Simulation summary

DFT (PBEsol) gives the (110) surface of CaYAgAl in F-43m (7.7 Å film) a work function of 3.50 eV.
DFT (r2SCAN) predicts that La4Te3S in R-3m has a density of states within about 0.4 eV of the Fermi level of 0.616 states/eV per atom.
DFT (r2SCAN) gives the (110) surface of C54 TiSi2 in Fddd (4.1 Å film) a mean distance to the nearest neighbour of 2.432 Å, a distance between the film's outermost nuclei of 3.016 Å and a shortest distance between two atoms of 2.406 Å.
DFT (PBEsol) gives the (110) surface of half-Heusler ZrNiGe in F-43m (6.2 Å film) a work function of 4.05 eV.
r²SCANh gives a neutral Mg-on-Zn antisite defect (site 1 of 2) in Zn3MgSi2O8 in C2 (28 atoms per supercell) a calculated widest gap near the Fermi level of 4.840 eV and a calculated gap between filled and empty levels of 4.840 eV.
r²SCAN+SOC predicts that a (100) slab of Cu2PdHf2 in P4/mbm (13.6 Å thick layer) (remark: doubtful: it includes the strain energy of another functional's geometry) has a surface energy of 2.03 J/m2.
PET-OMat-S (machine-learned potential) gives a neutral Mn-on-Zr antisite defect (site 1 of 2) in MnTiZr2S6 in R3 (relative to the pure elements, supercell of 30 atoms) a formation energy of 2.48 eV.
HSEsol predicts that Ba2PtAl in R3m has a calculated band gap of 0.00 eV.
DFT (PBEsol) gives Sc7TaPt2Pd4Zn2 in R3m (far pair) (remark: doubtful: the cells may differ in a second way, such as a distortion that only some of them made, so their differences needn't come from the stated change) an interaction energy of the pair (negative for attraction) of -0.392 eV.
HISS predicts that Mo incorporated on the Ge sublattice in Zr3GeO8 in I-42m (substitution level 1/4) (remark: doubtful) has a calculated widest gap near the Fermi level of 4.282 eV.
SevenNet-0+D3(BJ) (machine-learned potential) predicts that Li4RbCs3Si2O8 in P1 has a shear modulus (Hill average) of 22.44 GPa, a Young's modulus (Hill average) of 57.56 GPa, a highest zone-centre vibration of the computed cell of 931.4 cm⁻¹, an energy of mixing from Rb2Li2SiO4 and Cs2Li2SiO4 in the P-1 structure of -0.174 meV/atom, a Poisson's ratio (Hill average) of 0.283 and a longitudinal speed of sound in a polycrystal of 4.220 km/s.
PBEsol+D3(BJ) gives GaK3H6 in Fm-3m a volume of 14.3 Å³/atom.